Computed values

Formula; Method; Remark; Log10 of the rate constant in cm³ molecule⁻¹ s⁻¹ (100 °C, high-pressure limit); Log10 of the rate constant in cm³ molecule⁻¹ s⁻¹ (200 °C, high-pressure limit); Log10 of the rate constant in cm³ molecule⁻¹ s⁻¹ (300 °C, high-pressure limit); Log10 of the rate constant in cm³ molecule⁻¹ s⁻¹ (400 °C, high-pressure limit)
the gas-phase insertion SiCl(CH3)3 + SiF2 → CH3SiCl(CH3)SiF2CH3; transition-state theory with Eckart tunneling on PBE0-D3(BJ)//ωB97X-D3(BJ); "the same calculation in ωB97M-V missed its lab check on rates; may be far slower at low pressure"; -32.8; -29.0; -26.5; -24.7